Within binary-encounter-Bethe (BEB) theory on G0W0 levels//ωB97X-D3(BJ), gaseous SnCpCl3 (name: trichloro(cyclopentadienyl)tin) (remark: not checked against measurements) is found to have an electron-impact total ionization cross section (TICS) at 70 eV of 25.3 Å², an electron-impact total ionization cross section (TICS) at 100 eV of 24.2 Å², an electron-impact total ionization cross section (TICS) at 200 eV of 18.7 Å², an electron-impact total ionization cross section (TICS) at 500 eV of 10.7 Å² and an electron-impact total ionization cross section (TICS) at 1000 eV of 6.41 Å².

The reaction I* + H* → HI(g) (recombinative desorption) at neighbouring atoms of two dimers in one row (Ge-I and Ge-H) on otherwise adsorbate-free Ge(001)-(2×1) (surface supercell of 2.56 nm²) was studied in r2SCAN+rVV10 (remark: not checked against measurements), where its reaction energy with products at infinite separation equals 2.11 eV.

K diffusing by the vacancy mechanism in ditantalum nitride [P-31m, No. 162] (on the Ta sublattice, in a pair with one Ta vacancy) was studied in r2SCAN meta-GGA (remark: not checked against measurements), where its vacancy–solute binding energy, positive for attraction equals 1.62 eV.

Dissolved Be in IrO2 [P42/mnm] (rich limits set by the pure elements or spontaneous vacancies, ignoring other compounds) was studied in r2SCAN meta-GGA (remark: not checked against measurements), where its equilibrium interstitial diffusion activation energy Q in the Ir-rich limit, measured from its lowest-energy site equals 1.12 eV and its equilibrium interstitial diffusion activation energy Q in the O-rich limit, measured from its lowest-energy site equals 3.97 eV.

The band of the bend of OH bonded to Si (mixed with the Si-O stretch of OH bonded to Si; motion of the slab's own bonds; the higher in wavenumber of 2 such; one mode per cell) at the reacting site before the step O-MoCl4* + BEt3 → O-MoEtCl3* + BEt2Cl (earlier: MoCl5 binds at O-H and loses Cl as HCl) on low-cristobalite SiO2(101) (single-silanol coverage: 4.9 nm⁻²) (simulation cell of 1.6 nm²) was studied in DFT (PBEsol) (remark: such values missed their lab check in r2SCAN+rVV10), where its harmonic vibrational wavenumber ν̃ equals 983 cm^-1.

HI* on F-precovered Mo(110), 10.7 F nm⁻² (A = 1.12 nm²) was studied in rev-vdW-DF2 (remark: an adsorbed state may be short-lived; the layer has a lower arrangement that the search missed), where its sum of net atomic Bader charges over the adsorbate equals 0.19 e, its adsorption-induced work function change equals -0.61 eV and its highest adsorbate normal-mode frequency (harmonic approximation) equals 2131 cm^-1.

Within DFT-LDA, rs-MgO (16-f.u. supercell, 8 Mg replaced with Be) (a single unstressed quasi-random cell) (remark: not checked against measurements; the rock-salt cell is probably only metastable; the rock-salt cell is far from its ideal form) is found to have an energy with respect to 0.5 rock-salt MgO + 0.5 wurtzite BeO of 382.8 meV per formula unit.

A Zn atom (bonded to 5 O at 1.95 to 2.27 Å) in amorphous GaZnO_x (Ga/Zn = 1/1) (defect-free, melt-quenched sample 7) was studied in r2SCAN with semicore states (remark: such values missed their lab check; a learned potential made the glass), where its C_Q (e²qQ/h) of ⁶⁷Zn equals -19.0 MHz.

An N atom (bonded to 2 C and Hf, and to Ru of the surface; one of 2 alike) of intact adsorbed HfCp(NMe2)3 on clean RuAl(110) (1.00 nm⁻² coverage) was studied in RPBE ΔSCF on r2SCAN+rVV10 geometries (remark: not checked against measurements; partly dissociated, with a bond stretched by over 18%; at best metastable, as a reacted form is lower), where its core-level N 1s binding-energy shift (relative to N bonded to 2 C and Hf in gaseous HfCp(NMe2)3, a mean over 3 such atoms, after adding the adsorbate-free surface's work function) equals 0.33 eV.

Within r2SCAN molecular dynamics, the recoil ejection of O from the surface of β-Ga2O3(010), bare and reconstructed (recoil of the topmost O atom (2 O-Ga bonds to the surface) at 50° to the outward normal, random open azimuth, 1.37 nm² supercell at 0 K) (remark: not checked against measurements) is found to have an estimated residual outward kinetic energy of O after escape, for a recoil energy of 9.368 eV of 0.08 eV, an estimated residual outward kinetic energy of O after escape, for a recoil energy of 10.28 eV of 0.54 eV and an estimated residual outward kinetic energy of O after escape, for a recoil energy of 14.25 eV of 2.43 eV.

Within rev-vdW-DF2, the band of the Si-N stretch of NH bonded to two Si (mixed with the Si-N stretch of NH2 bonded to Si; one mode per cell) at the reacting site before the step N-H* + Hf(NMe2)4 → N-Hf(NMe2)3* + HNMe2 on amorphous Si3N4 surface terminated with 4.3 NH2 and 4.3 NH groups per nm² (simulation cell of 1.2 nm²) (remark: not checked against measurements; one small patch, and a learned potential made the glass) is found to have an IR intensity per cell with the field normal to the surface of 1.7 km/mol.

the reaction Al(N(CH3)2)2(Me-amd)* → Al(N(CH3)2)(Me-amd)* + N(CH3)2* on Al/Cu-terminated η2-CuAl(001) (axes b < c < a) (Me-amd: N,N'-dimethylacetamidinate) was studied in optB88-vdW//rev-vdW-DF2 (remark: this method puts whole depositions too far uphill), where its reaction energy for separately adsorbed reactants and products equals -0.02 eV.